First-principles data

Ag2BC2 [#139] / MS-B86bl / formation energy 1.18 eV atom⁻¹
Rb2Cd2OSe2 [C2/m] / mBEEF / hole effective mass (harmonic mean over directions) 0.796 mₑ